Computed values

1. Ba3As14 [P21/c], O on As's site, site 4e at 0.39 0.56 0.82: DD-RSH-CAM (remark: further charges may be stable) trap level Et − Ev (+/-) 0.97 eV, trap depth Ec − Et (+/-) 0.85 eV
2. hafnium(IV) oxide (HfO2) [Pca21], Zr on the Hf site adjacent to interstitial O: HSE06 (remark: the host may rearrange around Zr_Hf–O_i(+2)) trap level Et − Ev (2+/0) 0.89 eV, trap depth Ec − Et (2+/0) 5.20 eV
3. diamond cubic elemental silicon, substitutional S atom adjacent to a substitutional Sb atom: r2SCAN trap level Et − Ev (+/0) 0.72 eV
4. high-barium disilicate, F on the O site, site 8f at 0.23 0.01 0.91: r²SCAN with HSE06 band edges trap level Et − Ev (+/-) 4.95 eV, trap depth Ec − Et (+/-) 1.62 eV
5. lanthanum zirconium oxide pyrochlore, H at an interstitial site: r²SCAN with HSE06 band edges (remark: further charges may be stable) trap level Et − Ev (+/-) 3.29 eV, trap depth Ec − Et (+/-) 2.32 eV
6. 2H-MoS2 [P63/mmc], interstitial Mo: DD-RSH-CAM trap level Et − Ev (3+/2+) 0.32 eV, trap depth Ec − Et (3+/2+) 1.16 eV, trap level Et − Ev (2+/+) 0.82 eV, trap depth Ec − Et (2+/+) 0.65 eV
7. ordered Mg0.4Cd0.6Te0.2S0.8 [I-4m2], Te monovacancy: DD-RSH-CAM trap level Et − Ev (2+/0) 0.97 eV, trap depth Ec − Et (2+/0) 1.34 eV, trap level Et − Ev (0/-) 1.65 eV, trap depth Ec − Et (0/-) 0.65 eV, trap level Et − Ev (-/2-) 1.95 eV, trap depth Ec − Et (-/2-) 0.36 eV
8. CsTbZnSe3 [Cmcm], Ba on Cs's site: r²SCAN+rVV10 with HSE06 band edges (remark: 4f levels left out) trap level Et − Ev (+/-) 2.65 eV, trap depth Ec − Et (+/-) 0.34 eV
9. SbAs3Se6 [P21/m], interstitial As: r²SCAN+rVV10 with HSE06 band edges (remark: further charges may be stable) trap level Et − Ev (3+/2+) 0.69 eV, trap depth Ec − Et (3+/2+) 0.26 eV, trap level Et − Ev (2+/+) 0.80 eV, trap depth Ec − Et (2+/+) 0.15 eV, trap level Et − Ev (+/0) 0.94 eV, trap depth Ec − Et (+/0) 0.00 eV
10. ordered Bi2Se1.5S1.5 [Pmc21], F on the Se site, site 2a at 0 0.05 0.71: HSE06 (remark: further charges may be stable) trap level Et − Ev (+/-) 1.67 eV, trap depth Ec − Et (+/-) 0.02 eV
11. LuBiO3 [Pnma], Bi vacancy: r²SCAN with HSE06 band edges (remark: further charges may be stable; From another starting structure this defect rearranged the whole cell, so a lower form exists, its energies are upper limits, and its levels may be wrong) trap level Et − Ev (2-/3-) 0.85 eV, trap depth Ec − Et (2-/3-) 3.11 eV
12. sinoite (disilicon dinitride oxide), B on the Si site adjacent to C on the N site: PBE0 (remark: B_Si–C_N(+2) has rearranged away from the named sites; the host may rearrange around B_Si–C_N(+2); B_Si–C_N can rearrange into a lower defect) trap level Et − Ev (2+/0) 1.43 eV